Computed values

## intermetallic Zr3RhPd2Al3 in P-62m, (10-10) slab, t_film = 18.5 Å
r²SCAN+rVV10 results
remark: doubtful: it includes the strain energy of another functional's geometry
specific surface energy: 2.2 J m-2

## Ga2SnI6 in R3
HSE06+D3 results
calculated smallest valence-to-conduction band gap at the same k-point: 2.674 eV
hole effective mass m_h* harmonically averaged over directions: 1.128 mₑ

## Ti6C5F in C2/m, neutral point defect V(Ti) (site 1 of 2), 36-atom supercell, referenced to the pure elements
r²SCAN+rVV10 results
E_f: 6.4 eV

## InGa3Al4As8 in Cm, Ge substituting for As (site 5 of 8), 1 in 24
HSE06 results
calculated E_gap (HOMO-LUMO): 0.000 eV

## tin sulfide (SnS) in P4/nmm, (100) slab, t_film = 10.4 Å
r²SCAN-L results
specific surface energy: 0.2 J m-2

## Pb5S2SeTe2 in Imm2
PBEsol results
remark: doubtful: the gap is so narrow that the bands may be inverted
electron effective mass m*: 0.12 mₑ

## La6AgGa in C2/m, Zn substituting for Ag, 1 in 4
SevenNet-l3i5 (machine-learned potential) results
remark: doubtful: it relaxed to a cell whose proportions differ from the given one's by over 8%
substitution energy: -0.1 eV

## BaAu2SiSe4 in I222, (001) slab, t_film = 4.1 Å
HSE06 results
mean NN distance: 2.515 angstrom
z_max − z_min of the slab's atomic positions: 2.952 angstrom
minimum atomic pair distance r_min: 2.325 angstrom

## potassium lithium gallium arsenide (K2LiGaAs2) in Cmce, (110) slab, t_film = 14.4 Å
HSE06 results
calculated smallest valence-to-conduction band gap at the same k-point: 1.573 eV

## barium hafnium phosphide (BaHfP2) in R-3m
PET-OMat-S (machine-learned potential) results
cell volume per atom: 25 Å³/atom

## intermetallic Ru2NiCuAl4 in I4mm, (100) slab, t_film = 6.0 Å
r²SCAN+rVV10 results
density of states within about 0.2 eV of the Fermi energy: 0.605 states/eV per atom

## FrBe2BO3F2 in R32, point defect N(O), 1 out of 12
r²SCAN results
a: 4.479 angstrom
c lattice constant: 22.02 angstrom
average nearest-neighbor distance at the doped site: 1.444 angstrom
relative variation of the volume per atom: 0.458 %

## Ge2Sb2Se5 in P-3m1
r²SCAN results
remark: doubtful: it includes the strain energy of another functional's geometry
formation enthalpy: -0.2 eV per atom

## cesium scandium cadmium chloride (CsScCdCl6) in P312, (11-20) slab, t_film = 13.3 Å
LDA results
remark: doubtful: it includes the strain energy of another functional's geometry
specific surface energy: 0.3 J m-2

## Rb2PtH4 in P42/mnm
DSH results
calculated maximum gap around the Fermi energy: 6.481 eV
calculated E_gap (HOMO-LUMO): 6.481 eV

## B4AlSbP2As2 in Imm2
PET-MAD-S 1.6 (machine-learned potential) results
remark: doubtful: the cell and its end members may not have kept one structure
enthalpy of mixing ΔH_mix from the Imm2 end members B4AlP3As2 and B4AlSb3As2: 22.20 meV/atom